First-principles data

DFT (PBEsol) predicts that the band of the umbrella of CH3 bonded to Si (3 modes per cell) at the reacting site after the step Si-H* + SiMe3(NMe2) → Si-SiMe3* + HNMe2 on H-terminated Si(100)-(2×1) (one H per dimer atom) (in-plane cell area of 1.2 nm²) (remark: the product may have lower forms) has an intensity-weighted harmonic frequency ΣI_iω_i/ΣI_i of 1199 cm⁻¹.
r²SCAN+rVV10 gives the band of the O-H stretch of hydrogen-bonded OH bonded to Si (the 2nd highest in wavenumber of 3 such; one mode per cell) at the reacting site after the step O-H* + SiMe3(NMe2) → O-SiMe2(NMe2)* + CH4 on a-SiO2 with 4.1 surface OH sites per nm² (in-plane cell area of 1.5 nm²) (remark: such values missed their lab check in r2SCAN+rVV10; one small patch, and a learned potential made the glass; noisy force constants; the product may have lower forms) a harmonic normal-mode frequency of 3347 cm⁻¹ and a harmonic frequency with H replaced by D of 2442 cm⁻¹.